Calculated properties

Crystal  System  Method  Remark  Result
reaction Zr(CH3O)(MeCp)(CH3)* → Zr(MeCp)(CH3)* + CH3O* on Al-terminated D023-ZrAl3(110)  -  harmonic transition-state theory on optB88-vdW//rev-vdW-DF2  the same calculation in rev-vdW-DF2 missed its lab check on barriers  log10 of the rate constant of the forward reaction in s⁻¹ at 200 °C 5.3; log10 of the rate constant of the forward reaction in s⁻¹ at 300 °C 6.6; log10 of the rate constant of the forward reaction in s⁻¹ at 400 °C 7.6; log10 of the reverse rate coefficient in s⁻¹ per surface site at 300 °C, for unit coverages of the reacting species 4.3
BOC(CH3)(CHC(CH3)(O))_ad → acac_ad + B_ad on rhodium (100)  acac: acetylacetonate  harmonic transition-state theory on r2SCAN+rVV10//rev-vdW-DF2  the same calculation in rev-vdW-DF2 missed its lab check on barriers  log10 of the rate constant of the forward reaction in s⁻¹ at 200 °C 1.4; log10 of the rate constant of the forward reaction in s⁻¹ at 300 °C 3.5; log10 of the rate constant of the forward reaction in s⁻¹ at 400 °C 4.9; log10 of the reverse rate coefficient in s⁻¹ per surface site at 300 °C, for unit coverages of the reacting species 4.1
reaction Ru(CH2CHCH2)2(cod)* → Ru(CH2CHCH2)2* + cod* on Ru(0001) precovered with 7.5 CO per nm²  1.59 nm² cell, cod: 1,5-cyclooctadiene  harmonic transition-state theory on RPBE//rev-vdW-DF2  only an estimate, as no saddle converged; may be too fast, as any rise to the separated fragments isn't counted; the reactant is unbound in this method, so this means little  log10 of the rate constant of the forward reaction in s⁻¹ at 200 °C -15.9; log10 of the rate constant of the forward reaction in s⁻¹ at 300 °C -10.6; log10 of the rate constant of the forward reaction in s⁻¹ at 400 °C -6.9
surface reaction SiH2I2(ads) → SiH2I(ads) + I(ads) on Co/Si-terminated CoSi(100) initially covered with CH2CHCH2 at 3.4 per nm²  in-plane cell area 1.17 nm²  harmonic transition-state theory on rev-vdW-DF2  this method missed its lab check on clean surfaces' barriers; the layer rearranges into a higher form than its reference, and a lower one may exist; it may split as it lands; the barrier may be too high, as the path starts above the reactants' lowest state  log10 of the rate constant of the forward reaction in s⁻¹ at 200 °C 5.3; log10 of the rate constant of the forward reaction in s⁻¹ at 300 °C 6.5; log10 of the rate constant of the forward reaction in s⁻¹ at 400 °C 7.4
step in which adsorbed Ir(CH2CHCH2)2 and adsorbed O react to give adsorbed Ir(CH2CHCH2)(CH2CHCH) and adsorbed OH on Ir(100)  -  harmonic transition-state theory on rev-vdW-DF2  this method missed its lab check on barriers  log10 of the forward rate constant in s⁻¹ at 200 °C, per site at unit coverages 5.9; log10 of the forward rate constant in s⁻¹ at 300 °C, per site at unit coverages 7.0; log10 of the forward rate constant in s⁻¹ at 400 °C, per site at unit coverages 7.9; log10 of the reverse rate coefficient in s⁻¹ per surface site at 300 °C, for unit coverages of the reacting species 3.5
the reaction MoOCl4* → MoCl4* + O* on Mo(321) precovered with 5.4 Al per nm²  1.11 nm² cell  harmonic transition-state theory on r2SCAN+rVV10//rev-vdW-DF2  the same calculation in rev-vdW-DF2 missed its lab check on clean surfaces' barriers; an adsorbed state may be short-lived; it may split as it lands; may be too fast, as any rise to the separated fragments isn't counted  log10 of the rate constant of the forward reaction in s⁻¹ at 200 °C 7.3; log10 of the rate constant of the forward reaction in s⁻¹ at 300 °C 8.2; log10 of the rate constant of the forward reaction in s⁻¹ at 400 °C 8.8
reaction Ru(CH3C(O)CHC(CH2)O)(acac)2* → Ru(acac)2* + CH3C(O)CHC(CH2)O* on Al/Ru-terminated RuAl(110)  acac: acetylacetonate  harmonic transition-state theory on optB88-vdW//rev-vdW-DF2  the same calculation in rev-vdW-DF2 missed its lab check on barriers; a much lower path may exist; the saddle is mainly another motion than the bond's breaking  log10 of the rate constant of the forward reaction in s⁻¹ at 200 °C -0.9; log10 of the rate constant of the forward reaction in s⁻¹ at 300 °C 1.4; log10 of the rate constant of the forward reaction in s⁻¹ at 400 °C 3.0; log10 of the reverse rate coefficient in s⁻¹ per surface site at 300 °C, for unit coverages of the reacting species -2.1
splitting of surface-bound SiHCl3 into surface-bound SiHCl2 and one chlorine adatom on the Si termination of C54-TiSi2(111) precovered with CH3CH(CH3)O at an areal density of 4.4 nm⁻²  in-plane cell area 1.36 nm²  harmonic transition-state theory on rev-vdW-DF2  this method missed its lab check on clean surfaces' barriers; the surface itself rearranges; the layer rearranges into a lower form than its reference; the layer has a lower arrangement that the search missed; counts from the reactant's rearranged layer; the search may have missed a lower arrangement of the layer; the barrier may be too low, as DFT didn't follow the whole path; a lower path may have been missed  log10 of the rate constant of the forward reaction in s⁻¹ at 200 °C -5.1; log10 of the rate constant of the forward reaction in s⁻¹ at 300 °C -2.0; log10 of the rate constant of the forward reaction in s⁻¹ at 400 °C 0.2
SiBr2CH3(ads) → SiBrCH3(ads) + Br(ads) on tetragonal MoSi2(110) (Mo/Si termination)  -  harmonic transition-state theory on optB88-vdW//rev-vdW-DF2  the same calculation in rev-vdW-DF2 missed its lab check on barriers; no saddle, and the path may rise further  log10 of the rate constant of the forward reaction in s⁻¹ at 200 °C 11.7; log10 of the rate constant of the forward reaction in s⁻¹ at 300 °C 11.9; log10 of the rate constant of the forward reaction in s⁻¹ at 400 °C 12.1; log10 of the reverse rate coefficient in s⁻¹ per surface site at 300 °C, for unit coverages of the reacting species 12.3
reaction HfCp(NH)Cl2* → HfCpCl2* + NH* on Hf/N-terminated HfN(100)  -  harmonic transition-state theory on optB88-vdW//rev-vdW-DF2  the same calculation in rev-vdW-DF2 missed its lab check on barriers  log10 of the rate constant of the forward reaction in s⁻¹ at 200 °C -3.7; log10 of the rate constant of the forward reaction in s⁻¹ at 300 °C -0.8; log10 of the rate constant of the forward reaction in s⁻¹ at 400 °C 1.2; log10 of the reverse rate coefficient in s⁻¹ per surface site at 300 °C, for unit coverages of the reacting species 9.6
the reaction MoO(HCl)(NH2)Cl3* → MoO(NH2)Cl3* + HCl* on Mo/N-terminated β-Mo2N(001)  -  harmonic transition-state theory on RPBE//rev-vdW-DF2  only an estimate, as no saddle converged  log10 of the rate constant of the forward reaction in s⁻¹ at 200 °C 13.0; log10 of the rate constant of the forward reaction in s⁻¹ at 300 °C 13.1; log10 of the rate constant of the forward reaction in s⁻¹ at 400 °C 13.1; log10 of the reverse rate coefficient in s⁻¹ per surface site at 300 °C, for unit coverages of the reacting species -10.9
reaction AlH3(N(CH3)3)* → AlH3* + N(CH3)3* on Al-terminated θ-CuAl2(001) precovered with 6.2 I per nm²  in-plane cell area 1.46 nm²  harmonic transition-state theory on r2SCAN+rVV10//rev-vdW-DF2  the same calculation in rev-vdW-DF2 missed its lab check on clean surfaces' barriers; the layer rearranges into a higher form than its reference, and a lower one may exist; the surface itself rearranges; no saddle, and the path may rise further; may be too fast, as any rise to the separated fragments isn't counted  log10 of the rate constant of the forward reaction in s⁻¹ at 200 °C 5.3; log10 of the rate constant of the forward reaction in s⁻¹ at 300 °C 6.8; log10 of the rate constant of the forward reaction in s⁻¹ at 400 °C 7.9